Calculations on the entrance-channel complex of gas-phase protonolysis, NiCl2 + CH3C(O)OH → Ni(CH3C(O)O)Cl + HCl (multiplicity = 3) with PW6B95-D3(BJ)//ωB97X-D3(BJ) (remark: not checked against measurements) yield a H − H(separated reactants) at 298 K of -103.5 kJ/mol.
With r2SCAN+rVV10, we obtain for a surface Zn atom (bonded to 3 S, and to Br of the adsorbate; 2.0 Å below the adsorbate-free surface's top heavy atom) beside reacted HBr (split into Br (on Zn) and H (on S)) on zinc-blende ZnS(110) with one H2S per top-layer Zn, one third dissociated to SH + H (adsorbate coverage of 0.82 per nm²) (remark: the surface is metastable, as it has a lower form; other products may be lower) a shortest Zn–S bond length of 2.32 angstrom, a distance from Zn to its farthest bonded S neighbor of 2.35 angstrom and a d(Zn–Br_ads) of 2.44 angstrom.
Calculations on the Zr adatom defect in free-standing monolayer h-BN with dielectric-dependent range-separated hybrid r2SCAN (remark: the conduction band edge is a weakly bound state; a charge is only barely stable; such values missed their lab check) yield a trap depth Ec − Et (+/2+) of 7.67 eV.
With transition-state theory on ωB97M-V//r2SCAN+rVV10 with a CCSD(T) cluster correction, we obtain for the etch step (*O)SiF3 + HF(g) + NH3(g) → *OH + NH3(g) + SiF4(g) (HF breaking the last Si-O back bond, with NH3 as the proton's relay; once the site has reacted with 1 HF) on hydroxylated α-quartz SiO2(0001) surface with a geminal silanol density of 9.7 OH/nm² (surface unit cell of 1.44 nm²) (remark: r2SCAN+rVV10 missed its lab check on barriers; a barrierless path may exist; a lower path may exist; the products lie above the transition state) a lg(k/s⁻¹) at 25 °C, reactant state an intermediate of -5.6, a lg(k/s⁻¹) at 250 °C, reactant state an intermediate of 2.8 and a lg(k/s⁻¹) at 600 °C, reactant state an intermediate of 7.4.
Calculations on the reaction WCl6(a) + H(a) → WCl5(a) + HCl(a) on Si-terminated (112) tetragonal WSi2 precovered to 7.2 H per nm² (1.24 nm² surface supercell) with harmonic transition-state theory on RPBE//rev-vdW-DF2 (remark: the layer rearranges into a higher form than its reference, and a lower one may exist; a ligand has nearly left the adsorbed molecule; may be too fast, as any rise to the separated fragments isn't counted) yield a log10 of the forward rate constant in site⁻¹ s⁻¹ at 200 °C and unit coverages of -6.4, a log10 of the forward rate constant in site⁻¹ s⁻¹ at 300 °C and unit coverages of -2.9 and a log10 of the forward rate constant in site⁻¹ s⁻¹ at 400 °C and unit coverages of -0.5.
Calculations on an ordered monolayer of the phosphonic acid C12H27O3P (R-PO(OH)2 → RPO3* + H2, R = dodecyl) on clean silver (111) surface (packing density 4.63 molecules/nm², 1 per supercell) with optB88-vdW on rev-vdW-DF2 geometries (remark: not checked against measurements; noisy by about 0.05 eV) yield a work function of the surface without the monolayer of 4.80 eV.
Calculations on a Ga atom (bonded to 4 O; 2.33 Å from the defect) at interstitial H (charge +1; as a hydroxyl; nearest metals Ga at 2.3 Å, Ga at 2.5 Å, Ga at 2.6 Å, Ga at 2.7 Å and Ga at 2.9 Å) in a-In-Ga-O (cation ratio In:Ga = 1:5) with HSE06 on r2SCAN geometries (remark: such values missed their lab check; a learned potential made the glass) yield a gallium-71 quadrupolar coupling C_Q of 21.0 MHz.
Calculations on vacancy-mediated migration of Y in hexagonal ZrB2 (P6/mmm) (Zr-site substitutional–vacancy pair, vacancy also on the Zr site) with r2SCAN yield a Bader charge of Y in the lowest-energy configuration of 1.56 e, a m_Y, lowest-energy state of 0 μB, a ground-state relaxation volume of 1.1 Å³, a shortest Y-B distance in the lowest-energy state of 2.57 angstrom and a shortest Y-Zr distance in the lowest-energy state of 3.17 angstrom.
With LAK on r2SCAN geometries, we obtain for an H atom (neighbours Ga at 1.63 Å (which has 4 O), Zn at 1.80 Å (3 O); nearest O at 2.34 and 2.42 Å) at interstitial H (charge -1; as H on metal; nearest metals Ga at 1.6 Å, Zn at 1.8 Å, Ga at 2.8 Å, Ga at 2.9 Å and Ga at 3.0 Å) in amorphous oxide with a metal composition of In:Ga:Zn = 1:4:1 (remark: such values missed their lab check, which had only other elements; a learned potential made the glass; usually not the lowest form at this charge) a C_Q(²H) of 0.073 MHz and a quadrupolar asymmetry parameter ηQ of 0.18.
With ωB97X-D3(BJ), we obtain for gaseous TeCl(OSiMe3) (name: chloro(trimethylsiloxo)tellurium) a Te Hirshfeld charge of 0.32 e, a Cl Hirshfeld charge of -0.15 e and a net Hirshfeld charge on the Me3SiO ligand of -0.17 e.
Calculations on a Zn atom (bonded to 4 O; 3.87 Å from the defect) at an O vacancy (charge +2; the missing O was bonded to 1 Ga and 3 Zn; nearest metals Zn at 2.1 Å, Zn at 2.3 Å, Zn at 2.5 Å, Ga at 3.1 Å and Zn at 3.3 Å) in a-Ga-Zn-O (cation ratio Ga:Zn = 1:2) with r2SCAN (remark: not checked against measurements; a learned potential made the glass; includes a lasting rearrangement of the glass; without the cell's charged background, about 0.2 eV higher per unit of positive charge; with the core hole its sign may differ) yield a Zn 1s binding energy shift in the initial-state approximation, relative to the Zn mean in the pristine film of -0.37 eV and a Zn 1s binding energy shift without final-state effects, relative to the same atom in the absence of the defect of 0.17 eV.
With HISS, we obtain for V_O defect in amorphous In-Ga-Zn oxide, In/Ga/Zn = 1/2/1 (number of atoms: 171, sample index: 6, Fermi level: CBM, reference: ½O2) (remark: a learned potential made the glass; not checked against measurements) a defect formation energy at the lowest-energy site, q = +2 of 3.32 eV.
With PBEsol on r2SCAN geometries, we obtain for Ir on Ru's site in Ru2Al3 (I4/mmm) (rich limits set by the pure elements or spontaneous vacancies, ignoring other compounds) (remark: not checked against measurements) an Ir impurity formation energy in the Ru-rich limit, referenced to bulk Ir of -0.70 eV and an Ir impurity formation energy in the Al-rich limit, referenced to bulk Ir of -2.38 eV.
Calculations on the La-La pair (La_Hf–La_Hf) in polar orthorhombic HfO2 (Pca2_1) (lowest-energy structure taken separately for each charge) with HSE06 (remark: the pair may not be bound; its two charges lie on unlike sites or axes; not checked against measurements) yield a (0/-2) charge transition level above the VBM at -1.5% hydrostatic volume change of 1.060 eV, a (0/-2) charge transition level above the VBM at +1.5% hydrostatic volume change of 1.008 eV, an ε(0/-2) − E_VBM at -2% biaxial (001) strain of 1.036 eV, an ε(0/-2) − E_VBM at +2% biaxial (001) strain of 1.007 eV, a (0/-2) charge transition level above the VBM at -1% strain under uniaxial stress along [100] of 1.021 eV and a (0/-2) charge transition level above the VBM at +1% strain under uniaxial stress along [100] of 1.038 eV.
With r2SCAN+rVV10, we obtain for wurtzite-type GaN with zinc substituted on 25% and tungsten on 8.33% of the cation sites (zero stress, one Ga32Zn12W4N48 SQS supercell, best unconstrained minimum-energy path found for switching 48 f.u.) a saddle-point volume per cation site of 24.06 Å³, an axial ratio c/a at the transition state of 1.647 and a theoretical energy band gap (at the transition state) of 0.4 eV.
With harmonic transition-state theory on r2SCAN+rVV10//rev-vdW-DF2, we obtain for the reaction Ni(tmeda)Cl2* → Ni(tmeda)Cl* + Cl* on Al/Ni-terminated NiAl(110) precovered with 7.3 CH3 per nm² (1.64 nm² cell, tmeda: tetramethylethylenediamine) (remark: the same calculation in rev-vdW-DF2 missed its lab check on clean surfaces' barriers; only an estimate, as no saddle converged; may be too fast, as any rise to the separated fragments isn't counted; may be bound too weakly, as this method favours another spin) a log10 k_fwd (s⁻¹) at 200 °C of 5.1, a log10 k_fwd (s⁻¹) at 300 °C of 6.4 and a log10 k_fwd (s⁻¹) at 400 °C of 7.4.
Calculations on an In atom (bonded to 5 O; 2.91 Å from the defect) at an O vacancy (charge 0; the missing O was bonded to 1 In, 1 Ga and 1 Zn; nearest metals Ga at 1.7 Å, Zn at 1.8 Å, Zn at 2.6 Å, In at 2.9 Å and Ga at 3.7 Å) in amorphous oxide with a metal composition of In:Ga:Zn = 2:1:2 with r2SCAN (remark: not checked against measurements; a learned potential made the glass; with the core hole its sign may differ) yield an In 1s binding energy shift in the initial-state approximation, relative to the In mean in the pristine film of 0.48 eV and an In 1s binding energy shift without final-state effects, relative to the same atom in the absence of the defect of 0.03 eV.
Calculations on wurtzite ZnO with Cd on 8.33% of the cation sites ((0001) film at +2% biaxial strain, one quasi-random Zn44Cd4O48 cell, lowest unconstrained path found for polarization reversal in 48 formula units) with r2SCAN+rVV10 (remark: not checked against measurements) yield a ferroelectric switching barrier of 54.8 meV per formula unit.
With r2SCAN, we obtain for Pt in an interstitial position (Pt_i) in zincblende Ge0.5Si0.5 (F-43m) (ordered host, defect in charge state 0) (remark: rough, as an atom is too loosely held to be harmonic) a Pt–Si stretching force constant for the 3 nearest Si neighbors of 5.6 eV/Å² and a Pt–Ge stretching force constant for the 3 nearest Ge neighbors of 5.4 eV/Å².
With HSE06 band edges on the r2SCAN+rVV10 line-up, we obtain for a shorted capacitor of polar (Pca21) ZrO2 (001) between Ti-ended TiN(111) electrodes (8 cation planes thick, rock-salt TiN strained to fit the film, abrupt single-domain model, polarization counted from cubic fluorite, with 1/2 O removed and 1/2 N added for each outermost cation at its top interface, polarized toward the top interface) (remark: this method missed its lab check; a band edge is near the Fermi level in r2SCAN+rVV10, so carriers may spill into the film; electrons in the film probably pin an interface's barrier) a Schottky barrier for electrons ΦBn (P away from the contact) of 1.26 eV, an electron barrier height for polarization directed toward the interface of 0.60 eV, a p-type Schottky barrier with polarisation pointing away from the interface of 4.31 eV and a p-type Schottky barrier with polarisation pointing towards the interface of 4.97 eV.
With DD-PBE0 on HSE06 geometries, we obtain for the In-vacancy pair (In_Ga–V_Ga) in α-GaN (charge -2, spin 1/2, about Cs symmetry, nucleus: N with 3 Ga at 1.85 to 1.86 Å, 3.41 Å from the atom with the most spin, mean of 2 alike) a ¹⁴N isotropic hyperfine coupling constant of 3.89 MHz, a dipolar hyperfine coupling T of ¹⁴N (A∥ = A_iso + 2T) of 2.20 MHz, a ¹⁴N NQCC of -2.24 MHz and an atomic spin population (Voronoi partitioning) of 0.042 electrons.
With ωB97M-V//ωB97X-D3(BJ), we obtain for the gas-phase dissociation SnCl3(SMe)⁺ → SnCl3 + SMe⁺ (rearranged) (remark: not checked against measurements) a ΔE_diss(0 K) of 1.24 eV.
Calculations on Pt(MeCp)Me3 adsorbed on a free monolayer of WSe2 (non-dissociative adsorption, θ = 0.66 nm⁻²) with r2SCAN+rVV10 yield a surface preparation energy (distortion to the adsorption geometry) of 0.00 eV, a distortion energy of the adsorbate, E_dist,ads of 0.01 eV, an interaction energy of adsorbate and substrate frozen in their adsorbed geometries of -0.57 eV and a nonlocal vdW term of the adsorption energy of -0.47 eV.
Calculations on aqueous-phase scission of the aluminum–nitrogen bond in AlCl2(H2O)-NHAl(OH)2(H2O) (a molecular model for AlN) by HCl (explicit solvation by 3 extra waters, 1 molar etchant in preassociated form, bond from metal to entering group formed first) with r2SCAN-D4/SMD//B3LYP-D4 (remark: this method missed its lab check; includes the metal's uptake of water; the metal may hold too few waters; forms with a further bridge, which can be much lower, were left out) yield a first transition-state free energy referenced to the reactants at infinite separation (aluminum–chlorine bond formation, 25 °C) of -3.2 kJ/mol, a ΔG of the intermediate vs. separated reactants (bond intact, new ligand other than H2O on the metal, 25 °C) of -8.8 kJ/mol, a ΔG of TS2 vs. separated reactants (Al–N cleavage, 25 °C) of 44.2 kJ/mol and a relative Gibbs energy of the post-reaction complex (25 °C, separated reactants as zero) of -66.1 kJ/mol.